DFT results

Compound & Symmetry & System & Method & Result \\
\hline
Cd$_2$GeSiN$_4$ & I-4, No. 82 & - & PBEsol+U & conduction-band effective mass 0.21 m0 \\
gamma-Ge$_3$N$_4$ & Fd-3m, No. 227 & +2% uniaxial strain along [001] & evGW0@PBEsol & calculated minimum vertical band gap 3.131 eV \\
BiGaO$_4$ & Cmmm, No. 65 & - & GGA-PBEsol & volume 11.9 Å^3/atom \\
Ga$_2$Ni$_2$RuCuV$_2$ & C222, No. 21 & - & GGA-PBEsol & formation energy per atom -0.25 eV per atom \\
ScTaO4 & C2/c & - & PET-OMat-S+D3(BJ) (machine-learned potential) & lowest ω$_{opt}$(Γ) (< 0 if imaginary) 103.0 cm⁻¹ \\
AlZnNi$_3$La & P2/m, No. 10 & - & r²SCAN & formation energy per atom -0.41 eV per atom \\
CuCl3 & C2/m & -3.6% uniaxial strain along [001] & r2SCAN+D3(BJ) & volume 21.2 Å^3/atom \\
MoVS2Se2 & P-6m2 & - & HSE06+D3(BJ) & calculated band gap 0.00 eV \\